a collision-limit estimate on PBE0-D3(BJ) predicts that the gas-phase reaction Se(tBu)Cl → SeCl + tBu (remark: not checked against measurements) has a log10 of an upper bound on the high-pressure rate constant in s⁻¹ at 200 °C of -7.0, a log10 of an upper bound on the high-pressure rate constant in s⁻¹ at 300 °C of -2.5 and a log10 of an upper bound on the high-pressure rate constant in s⁻¹ at 400 °C of 0.7. HSE06 hybrid DFT predicts that copper at the zirconium position in monoclinic ZrO₂ (charge 0, spin 1/2, about C1 symmetry, nucleus: O with 3 Zr at 2.08 to 2.18 Å and 1 O at 2.38 Å, 2.38 Å from the atom with the most spin) has a ¹⁷O A_iso of -33.7 MHz, an anisotropic part b of the ¹⁷O hyperfine interaction (A∥ = a_iso + 2b) of -28.4 MHz, a ¹⁷O C_Q of -2.21 MHz, a η_EFG of 0.42, a site spin magnetisation (Voronoi-cell integration) of 0.167 electrons and a s contribution to the site's PAW-sphere spin magnetisation of 0.005 electrons. r2SCAN+rVV10 predicts that an unsupported 2-cation-layer slab model of the rutile (P42/mnm) TiO₂ (100) surface (pristine surface) (remark: not checked against measurements; the film left that phase as it relaxed, and what it became depends on the search) has an avg. cation Bader charge, cation layer no. 1 from surface, avg. of both faces of 2.26 e. DFT-LDA gives polar orthorhombic (Pca21) ZrO2 with Al on 6.25% of the cation sites and F on 3.12% of the anion sites (stress-free, one quasi-random Zr30Al2O62F2 cell) (remark: not checked against measurements) an average high-frequency dielectric constant ε_∞ of 5.31. r2SCAN molecular dynamics predicts that the recoil ejection of Cl from the surface of α-quartz SiO2(0001) with 9.7 geminal silanols per nm², then modified (OH replaced by Cl: 0.7 per nm²) (6.31 eV Cl recoil perpendicular to and away from the surface, outermost site, 1 Cl–Si surface bond, cell area 1.44 nm², 0 K, one run) has a normal kinetic energy of the Cl atom at 8.8 fs of 5.41 eV, a normal kinetic energy of the Cl atom at 19.3 fs of 3.90 eV, a normal kinetic energy of the Cl atom at 31.3 fs of 2.62 eV, a normal kinetic energy of the Cl atom at 46.3 fs of 1.69 eV, a normal kinetic energy of the Cl atom at 64.3 fs of 1.16 eV and a normal kinetic energy of the Cl atom at 85.3 fs of 0.86 eV. RPBE//rev-vdW-DF2 predicts that the reaction Ir(MeCp)(cod)(g) + 75/2 H2O2(g) → Ir(s) + 14 CO2(g) + 47 H2O(g) (cod: 1,5-cyclooctadiene) (remark: this method missed its lab check, putting depositions too far uphill) has an electronic energy of reaction of -119.53 eV, a reaction Gibbs energy at 200 °C with all gaseous species at partial pressures of 1 bar of -135.10 eV, a reaction Gibbs energy at 300 °C with all gaseous species at partial pressures of 1 bar of -138.18 eV and a reaction Gibbs energy at 400 °C with all gaseous species at partial pressures of 1 bar of -141.17 eV. DFT-LDA predicts that polar orthorhombic (Pca21) Hf0.5Zr0.5O2 with Ga on 6.25% of the cation sites, Sc on 6.25% of the cation sites and compensating vacancies on 3.12% of the O sites (stress-free, one quasi-random Hf14Zr14Ga2Sc2O62 cell, single domain, axis 1 the long one and 3 along the polarization as counted from fluorite) (remark: not checked against measurements; a more distorted form of the stress-free polar phase is lower) has a piezoelectric tensor component d33 of -4.2 pm/V, a piezoelectric tensor component d31 of -5.8 pm/V, a piezoelectric tensor component d32 of -3.3 pm/V, a piezoelectric tensor component d15 of -3.9 pm/V, a piezoelectric tensor component d24 of 6.5 pm/V and a thin-film piezoelectric coefficient d33,f along c, substrate-clamped of -6.73 pm/V. PBEsol + Boltzmann transport with a constant mean free path gives cubic Sc₂Ni [Fd3̄m, cubic] (crystal structure from r2SCAN) (remark: not checked against measurements) an orbital MR (B ⊥ I, Bλ = 100 T nm, three-axis average) of 2.7 %, an orbital MR (B ⊥ I, Bλ = 1000 T nm, three-axis average) of 57 %, an orbital contribution to the longitudinal magnetoresistance at Bλ = 100 T nm, averaged over x, y and z of 1.2 % and an orbital contribution to the longitudinal magnetoresistance at Bλ = 1000 T nm, averaged over x, y and z of 16 %. DFT-LDA predicts that wurtzite Al0.67Sc0.33N with B on 16.7% of the cation sites ((0001) film at 0% biaxial strain, one quasi-random Al24Sc16B8N48 cell) (remark: the same calculation in r2SCAN+rVV10 missed its lab check) has a thickness-extensional coupling factor squared, k_t² of 22.1 %. LDA on PBEsol geometries gives antisite mixing between the sublattices of cubic Cr₃Si [Pm3̄n, cubic] (S_LRO = 0.75, versus 1 for the ordered crystal and 0 for random site occupancy) a N(E_F) of 0.80 states/(eV atom) and a total energy per atom referenced to the perfect lattice of 0.131 eV per atom. r2SCAN+rVV10 gives single Mo atom on bicrystalline freestanding monolayer h-BN, 21.8° tilt boundary, 5-7 ring structure with B-B bonds (at the first-order saddle point of the penetration path) a deformation energy of the sheet of 7.14 eV. rev-vdW-DF2//r2SCAN+rVV10 predicts that the reaction Ru(tmm)(CO)3 → C7H5O3Ru* + H* (by C-H scission, on the surface's metal atoms; Ru(tmm)(CO)3 = tricarbonyl(trimethylenemethane)ruthenium) on Ru(0001), with a quarter layer of O in hcp hollows (2×2) (1.01 nm² cell) (remark: not checked against measurements) has a reaction energy from the separated reactants to the adsorbed products, with the surface annealed of -2.05 eV. transition-state theory on optB88-vdW//r2SCAN+rVV10 predicts that the reaction C4H10O3P* + H2O → BuPO3H2 + OH* at a full inhibitor layer of butylphosphonic acid (bound by BuPO3H2 → PC4H10O3* + ½ H2; 5.9 per nm²) on bare molybdenum(110) (surface cell area 1.54 nm², p = 10 Pa) (remark: r2SCAN+rVV10 missed its lab check on layers' densities and losses; a higher saddle may lie on the way; includes a rearrangement of the surface; other bonds change too; the loss may only thin the layer) has a log10 of the net turnover frequency in s⁻¹ at 150 °C, neglecting competing reactions of -7.7, a log10 of the net turnover frequency in s⁻¹ at 250 °C, neglecting competing reactions of -6.2, a log10 of the net turnover frequency in s⁻¹ at 350 °C, neglecting competing reactions of -5.1 and a log10 of the net turnover frequency in s⁻¹ at 450 °C, neglecting competing reactions of -4.3. r2SCAN-D4//PBE0-D3(BJ) gives the gas-phase reaction ScCl2(hmds) → ScCl2 + hmds (hmds: bis(trimethylsilyl)amido) (remark: not checked against measurements) a bond dissociation enthalpy at 298 K of 476.1 kJ/mol. harmonic transition-state theory on optB88-vdW//rev-vdW-DF2 predicts that the reaction NiCl* + H* → Ni* + HCl* on Ni-terminated δ-Ni2Si(100) (axes b < a < c) (remark: the same calculation in rev-vdW-DF2 missed its lab check on barriers; the saddle is mainly another motion than the bond's breaking) has a log10 of the forward rate constant in s⁻¹ at 200 °C, per site at unit coverages of 1.0, a log10 of the forward rate constant in s⁻¹ at 300 °C, per site at unit coverages of 3.3, a log10 of the forward rate constant in s⁻¹ at 400 °C, per site at unit coverages of 4.9 and a log10 of the site-normalized backward rate constant in s⁻¹ at unit coverages, 300 °C of 11.9. r2SCAN meta-GGA gives the O_N substitutional defect in the TiN(001)/m-ZrO₂(010)/TiN(001) heterostructure (N = 9.2×10¹³ cm⁻², inside the electrode at 4.2 Å from interface 1, first shell of 6 Ti) (remark: one site in one model; only its sign was checked against measurements) an electron barrier shift (positive for an increase in effective work function) of 0.02 eV. PBEsol on rescaled r2SCAN geometries gives one O atom captured by the Al monovacancy in cubic RuAl [Pm3̄m, cubic] (remark: not checked against measurements; the lone vacancy reconstructs, with one Ru atom moved from its own site to a site of Al) a log₁₀(N_vac/N_host) for a trapped O fraction of 0.5 at T = 100 °C of -13.8, a log₁₀(N_vac/N_host) for a trapped O fraction of 0.5 at T = 400 °C of -7.9 and a log₁₀(N_vac/N_host) for a trapped O fraction of 0.5 at T = 800 °C of -5.2. scalar-relativistic PBE0 gives a neutral He atom interacting with a neutral Re atom in vacuum (lowest-energy electronic solution found, vs. two non-interacting atoms) (remark: not checked against measurements; lacks spin-orbit coupling, which matters here) an interaction energy ΔE_int at 2 Å of 0.885 eV, an interaction energy ΔE_int at 2.2 Å of 0.565 eV, an interaction energy ΔE_int at 2.4 Å of 0.355 eV, an interaction energy ΔE_int at 2.6 Å of 0.217 eV, an interaction energy ΔE_int at 2.8 Å of 0.129 eV and an interaction energy ΔE_int at 3 Å of 0.073 eV. transition-state theory on optB88-vdW//r2SCAN+rVV10 predicts that the reaction Ru(EtCp)2 → C14H17Ru* + H* (by C-H scission; Ru(EtCp)2 = bis(ethylcyclopentadienyl)ruthenium) at a full inhibitor layer of iodoethane (bound by EtI → C2H5* + I*; 2.7 per nm²) on bare Cu(111) (1.48 nm² cell, gas at 10 Pa) (remark: not checked against measurements; with estimated vibrations) has an Arrhenius activation energy of the surface reaction starting from the adsorbed state at 250 °C of 1.76 eV, a log10 of the first-order rate constant for reaction of the adsorbed species, in s⁻¹, at 250 °C of -3.1, a log10 of the backward rate constant (s⁻¹) at 250 °C of 10.2 and a log10 of the reactive sticking coefficient at 250 °C of -14.0. ωB97M(2)//PBE0-D3(BJ) predicts that the gas-phase reaction Li(iPr-amd) + H2O → Li(OH) + HiPr-amd (iPr-amd: N,N'-diisopropylacetamidinato) (remark: not checked against measurements; the saddle lies below the separated products; the reactants first form a complex; the barrier from the reactants' complex may be much higher) has a single-step enthalpy barrier at 298 K from separated reactants of -63.3 kJ/mol. r2SCAN+rVV10 gives zb-AlN:Ca,Ta with Ca on 8.33% and Ta on 4.17% of cation sites (fully relaxed, single Al₄₂Ca₄Ta₂N₄₈ SQS) a cell volume per cation of 22.12 Å3. r2SCAN+rVV10//rev-vdW-DF2 predicts that the breakdown of surface-bound Al(N(CH₃)₂)I2 into AlI₂ and N(CH₃)₂ adsorbates on the aluminum-terminated (110) face of γ-phase TiAl (remark: the same calculation in rev-vdW-DF2 missed its lab check; the slab's lower magnetic state isn't used) has an activation barrier relative to the adsorbed reactant of 0.87 eV and an energy of the activated complex relative to the reactant in the gas phase of -1.89 eV. r2SCAN + a Boltzmann size-effect model gives half-Heusler MgNiSb (single-crystalline, (001) top surface, in-plane current with I ⟂ [110], specularity parameter p = 0 at all surfaces) (remark: not checked against measurements; its bulk resistivity comes from a calculation that missed its lab check) a thin-film resistivity at 295 K and 5 nm thickness of 18.5 uOhm cm, a thin-film resistivity at 295 K and 10 nm thickness of 14.0 uOhm cm and a thin-film resistivity at 295 K and 20 nm thickness of 11.3 uOhm cm. CCSD(T)//ωB97X-D3(BJ) predicts that the gas-phase ion-pair formation e⁻ + In(PH3) → In⁻ + PH3⁺ + e⁻ (remark: not checked against measurements; an atom's spin-orbit lowering may be too small) has a thermodynamic energy threshold E_thr at 0 K of 9.54 eV.